Simulation summary

With optB88-vdW//rev-vdW-DF2, we obtain for CH2CHCH2/Ru(0001) (remark: the same calculation in rev-vdW-DF2 missed its lab check) a reaction energy of formation from gaseous CH4 and gaseous H2 of 1.79 eV.